DFT results

Calculations on N on C's site with added H near the interface of nitrided SiO2 on the polar faces of 4H-SiC (6.4 Å into the 4H-SiC from interface 1, the Si face, (0001), of 4H-SiC against nitrided SiO2) with HSE06 hybrid DFT (remark: one site in one model; its depth differs with its charge; this method missed its lab check) yield a transition level above valence band of 4H-SiC (+2/0) of 1.16 eV.